| Crystal | Space group | Functional | Result | expt. |
|---|---|---|---|---|
| quartz-type BAsO$_{4}$ | - | r2SCAN | frequency of the highest phonon mode 1130 cm⁻¹; maximum longitudinal phonon frequency at the Gamma point 1130 cm⁻¹; mean vibrational frequency 550 cm⁻¹; Debye temperature θ$_{D}$ from the average phonon frequency 1055 K; largest phonon band gap 169 cm⁻¹; ZPE 102.3 meV atom⁻¹ | - |
| Sn$_{2}$PdBa$_{3}$O$_{9}$ | P-3m1, No. 164 | r2SCAN | frequency of the highest phonon mode 758 cm⁻¹; maximum longitudinal phonon frequency at the Gamma point 758 cm⁻¹; mean vibrational frequency 281 cm⁻¹; Debye temperature θ$_{D}$ from the average phonon frequency 538 K; largest phonon band gap 76 cm⁻¹; ZPE 52.2 meV atom⁻¹ | - |
| Bi4Ta2O11 | P-1 | r2SCAN | frequency of the highest phonon mode 902 cm⁻¹; mean vibrational frequency 294 cm⁻¹; Debye temperature θ$_{D}$ from the average phonon frequency 564 K; largest phonon band gap 0 cm⁻¹; ZPE 54.6 meV atom⁻¹; specific isochoric heat capacity c$_{v}$ at T = 298 K 0.253 J/g·K | - |
| AlSb | P4$_{2}$/mnm, No. 136 | r2SCAN+rVV10 | frequency of the highest phonon mode 352 cm⁻¹; maximum longitudinal phonon frequency at the Gamma point 349 cm⁻¹; mean vibrational frequency 195 cm⁻¹; Debye temperature θ$_{D}$ from the average phonon frequency 374 K; largest phonon band gap 83 cm⁻¹; ZPE 36.3 meV atom⁻¹ | AlSb (F-43m): zone-centre LO phonon = 340 cm⁻¹ (300 K), Debye temperature = 292 K |
| LaSrAsSe | R3m, No. 160 | r2SCAN+rVV10 | frequency of the highest phonon mode 210 cm⁻¹; maximum longitudinal phonon frequency at the Gamma point 210 cm⁻¹; mean vibrational frequency 122 cm⁻¹; Debye temperature θ$_{D}$ from the average phonon frequency 234 K; largest phonon band gap 0 cm⁻¹; ZPE 22.7 meV atom⁻¹ | - |
| BeZnSe$_{2}$ | P-4m2, No. 115 | r2SCAN | frequency of the highest phonon mode 543 cm⁻¹; maximum longitudinal phonon frequency at the Gamma point 543 cm⁻¹; mean vibrational frequency 231 cm⁻¹; Debye temperature θ$_{D}$ from the average phonon frequency 443 K; largest phonon band gap 119 cm⁻¹; ZPE 43.0 meV atom⁻¹ | - |
| La6Al2GeS14 | P3 | r2SCAN | frequency of the highest phonon mode 500 cm⁻¹; maximum longitudinal phonon frequency at the Gamma point 495 cm⁻¹; mean vibrational frequency 203 cm⁻¹; Debye temperature θ$_{D}$ from the average phonon frequency 389 K; largest phonon band gap 43 cm⁻¹; ZPE 37.7 meV atom⁻¹ | - |
| ordered Ba$_{0.5}$Ca$_{0.5}$Fe$_{2}$O$_{4}$ | P-31m, No. 162 | r2SCAN+U | frequency of the highest phonon mode 833 cm⁻¹; maximum longitudinal phonon frequency at the Gamma point 824 cm⁻¹; mean vibrational frequency 333 cm⁻¹; Debye temperature θ$_{D}$ from the average phonon frequency 639 K; largest phonon band gap 129 cm⁻¹; ZPE 62.0 meV atom⁻¹ | - |